First-principles data

The (10-13) surface plane of Ni2La2Se [P6_3/mmc] was studied in r2SCAN, where its E_vac − E_F equals 3.06 eV.
The (001) surface plane of RhBa2O4 [I4/mmm] was studied in r2SCAN, where its E_vac − E_F equals 2.60 eV.
The (0001) surface plane of Bi6InMg8 [R-3] was studied in r2SCAN+rVV10, where its E_vac − E_F equals 4.31 eV.
The (110) surface of MgWRuOs [F-43m] was studied in r2SCAN, where its E_vac − E_F equals 4.52 eV.